Simulation summary

PBE0 gives ordered Sn$_{0.3125}$Ge$_{0.4375}$Si$_{0.25}$ (P3m1) a calculated largest spacing between adjacent energy levels near the Fermi level of 0.619 eV and a calculated ε(lowest unoccupied) − ε(highest occupied) of 0.619 eV.

HSE06 gives neutral cadmium on the zinc site in ordered Mg$_{0.5}$Cd$_{0.25}$Zn$_{0.25}$Te (Amm2) (48-atom cell) a calculated largest spacing between adjacent energy levels near the Fermi level of 2.310 eV and a calculated ε(lowest unoccupied) − ε(highest occupied) of 2.310 eV.

PBEsol predicts that a neutral chlorine vacancy (6-fold site) in CdCl$_5$Cs$_3$ (I4/mcm) (36-atom cell) has a calculated largest spacing between adjacent energy levels near the Fermi level of 1.948 eV and a calculated ε(lowest unoccupied) − ε(highest occupied) of 0.702 eV.

HSE06 predicts that CdO$_4$Rh$_2$ (I4$_1$/amd) has a calculated largest spacing between adjacent energy levels near the Fermi level of 2.762 eV and a calculated ε(lowest unoccupied) − ε(highest occupied) of 2.762 eV.